Calculated properties

crystal, system, theory, remark, energy referenced to the polar Pca21 structure [meV per formula unit]
"antipolar Pbca phase of ZrO2 with Ca and Ta substituted on 3.12% and 6.25% of the cation sites, respectively", "no applied stress, one SQS realization with cell contents Zr29Ta2CaO64", PBEsol, not checked against measurements, -11.6
"P21/c HfO2 with 12.5% of the cations replaced by Bi, charge-balanced by O vacancies at 3.12% site concentration", "no applied stress, one SQS realization with cell contents Hf28Bi4O62", PBEsol, not checked against measurements, -26.3
12.5 cat.% Gd + 6.25 cat.% Ce co-doped tetragonal HfO2 (P42/nmc) with compensating O vacancies on 3.12% of O sites, "no applied stress, one SQS realization with cell contents Hf26Gd4Ce2O62", HSE06 on r2SCAN+rVV10 geometries, "the same calculation in r2SCAN+rVV10 missed its lab check; the polar phase is strongly distorted; the tetragonal cell is distorted, and is tetragonal only on average", -9.9
"antipolar orthorhombic (Pbca) ZrO2 doped with 12.5 cat.% Gd, charge-compensated by oxygen vacancies on 3.12% of the O sites", "no applied stress, one SQS realization with cell contents Zr28Gd4O62", PBEsol, not checked against measurements; a more distorted form of the stress-free polar phase is lower, -12.8
"antipolar Pbca phase of ZrO2 with Sc and Nb substituted on 6.25% and 6.25% of the cation sites, respectively", "no applied stress, one SQS realization with cell contents Zr28Sc2Nb2O64", r2SCAN, not checked against measurements, -7.4
"Al/Ti co-doped HfO2 (12.5/6.25 cat.%, antipolar o-phase, Pbca) with 3.12% of its O sites vacant for charge balance", "no applied stress, one SQS realization with cell contents Hf26Al4Ti2O62", LDA, not checked against measurements; the polar phase is strongly distorted, 2.7
"antipolar orthorhombic (Pbca) ZrO2 with Gd on 6.25% of the cation sites, Ge on 3.12% of the cation sites and compensating vacancies on 1.56% of the O sites", "stress-free, one quasi-random Zr29Gd2GeO63 cell", r2SCAN+rVV10, not checked against measurements, -8.3
t-Hf0.75Zr0.25O2 (space group P42/nmc) with uncompensated vacancies on 1.56% of the O sublattice, "no applied stress, one SQS realization with cell contents Hf24Zr8O63", LDA, the same calculation in r2SCAN+rVV10 missed its lab check, 51.3
"Al/Ge co-doped Hf0.5Zr0.5O2 (6.25/3.12 cat.%, antipolar o-phase, Pbca) with 1.56% of its O sites vacant for charge balance", "no applied stress, one SQS realization with cell contents Zr15Hf14Al2GeO63", HSE06 on r2SCAN+rVV10 geometries, not checked against measurements, 23.7
"Sb-doped, O-deficient tetragonal ZrO2 (P42/nmc) with Sb on 6.25% of cation sites and compensating vacancies on 1.56% of O sites", "no applied stress, one SQS realization with cell contents Zr30Sb2O63", r2SCAN+rVV10, this method missed its lab check, 3.6
tetragonal (P42/nmc) Hf0.5Zr0.5O2 with Sr on 3.12% of the cation sites and compensating vacancies on 1.56% of the O sites, "stress-free, one quasi-random Zr16Hf15SrO63 cell", HSE06 on r2SCAN+rVV10 geometries, "the same calculation in r2SCAN+rVV10 missed its lab check; the tetragonal cell is distorted, and is tetragonal only on average", 35.1
antipolar orthorhombic (Pbca) HfO2 with N on 9.38% of the anion sites and compensating vacancies on 4.69% of the O sites, "stress-free, Hf32O55N6 cell", PBEsol, not checked against measurements, -7.2
monoclinic (P21/c) ZrO2 with Y on 6.25% of the cation sites and compensating vacancies on 1.56% of the O sites, "stress-free, one quasi-random Zr30Y2O63 cell", r2SCAN, not checked against measurements, -42.3
m-phase Hf0.5Zr0.5O2 (P21/c) with a germanium content of 9.38% of all cations, "no applied stress, one SQS realization with cell contents Zr15Hf14Ge3O64", r2SCAN, not checked against measurements, -42.8
"P21/c Hf0.5Zr0.5O2 with 3.12% of the cations replaced by Zn, charge-balanced by O vacancies at 1.56% site concentration", "no applied stress, one SQS realization with cell contents Zr16Hf15ZnO63", r2SCAN, not checked against measurements, -54.0
"Ni-doped, O-deficient tetragonal Hf0.5Zr0.5O2 (P42/nmc) with Ni on 9.38% of cation sites and compensating vacancies on 4.69% of O sites", "no applied stress, one SQS realization with cell contents Zr15Hf14Ni3O61", PBEsol, "the same calculation in r2SCAN+rVV10 missed its lab check; the tetragonal cell is distorted, and is tetragonal only on average", -16.8
antipolar orthorhombic (Pbca) ZrO2 with Ca on 3.12% of the cation sites and Mo on 3.12% of the cation sites, "stress-free, one quasi-random Zr30CaMoO64 cell", r2SCAN, not checked against measurements, -9.3
"Lu+Nb co-substituted HfO2 with the tetragonal P42/nmc structure (cation-site fractions: 3.12% Lu, 3.12% Nb)", "no applied stress, one SQS realization with cell contents Hf30LuNbO64", HSE06 on r2SCAN+rVV10 geometries, the same calculation in r2SCAN+rVV10 missed its lab check, 66.1
"Gd/Sc co-doped ZrO2 (6.25/6.25 cat.%, antipolar o-phase, Pbca) with 3.12% of its O sites vacant for charge balance", "no applied stress, one SQS realization with cell contents Zr28Gd2Sc2O62", LDA, not checked against measurements; a more distorted form of the stress-free polar phase is lower, -5.3
"antipolar orthorhombic (Pbca) ZrO2 doped with 3.12 cat.% Mn, charge-compensated by oxygen vacancies on 1.56% of the O sites", "no applied stress, one SQS realization with cell contents Zr31MnO63", PBEsol, not checked against measurements, -8.1
t-HfO2 (space group P42/nmc) with uncompensated vacancies on 3.12% of the O sublattice, "Hf32O62 supercell, zero stress", PBEsol, the same calculation in r2SCAN+rVV10 missed its lab check, 69.4
m-phase HfO2 (P21/c) with a titanium content of 18.8% of all cations, "no applied stress, one SQS realization with cell contents Hf26Ti6O64", LDA, not checked against measurements, -65.4
6.25 cat.% Y + 6.25 cat.% Gd co-doped tetragonal Hf0.5Zr0.5O2 (P42/nmc) with compensating O vacancies on 3.12% of O sites, "no applied stress, one SQS realization with cell contents Hf14Zr14Y2Gd2O62", PBEsol, "the same calculation in r2SCAN+rVV10 missed its lab check; the tetragonal cell is distorted, and is tetragonal only on average; nearer to cubic than to tetragonal", -25.3
"HfO2 (Pbcn, No. 60) with Sn substituting on 6.25% of the cation sites plus uncompensated vacancies on 3.12% of the O sublattice", "no applied stress, one SQS realization with cell contents Hf30Sn2O62", PBEsol, not checked against measurements, 68.0